compound & system & method & remark & ALD window lower temperature limit, 50–400 °C scan [°C] \\
\hline
Ru growth on Ru(10$\bar{1}$1) by thermal ALD, half-cycle A: Ru(tmm)(CO)$_{3}$, half-cycle B: NH$_{3}$ & doses: 10 Pa for 2 s then 100 Pa for 10 s, with 5 s purges, tmm: trimethylenemethane & a mean-field microkinetic model on optB88-vdW//rev-vdW-DF2 (worse than guessing on published processes) & this model missed its lab check; the model has no sink for the precursor's carbon, so any that stays limits growth & 400 \\